formula	symmetry	theory	remark	net spin moment [μ_B/atom]
W4VC5	P6_3/mmc, No. 194	r2SCAN	the magnetic order is undecided	0.0
Cu16Cd8Sn7MoTe24Se8	Cm	r²SCAN+rVV10	the magnetic order is undecided	0.0
CuMgVO4	Imma	r²SCAN+U	-	0.0
Fe4Sn2B	I4/mcm	r2SCAN	-	1.4
ScRbTeS	R-3m, No. 166	r²SCAN+rVV10	-	0.0
Ni3Y3Pr4	P6_3mc, No. 186	r2SCAN	4f moments left out	0.0
Pm30SnN30S	R-3	HSEsol	4f moments left out	0.0
LiC4	R-3m, No. 166	r²SCAN+rVV10	-	0.0
copper zinc tin sulphide	I-42m, No. 121	r²SCANh	-	0.0
FeNi12OsZn2	P4/mmm	r2SCAN	-	0.7
magnesium zirconium trioxide	R-3, No. 148	r2SCAN	-	0.0
NaTiW3Si8N16	P-6m2	r2SCAN	-	0.0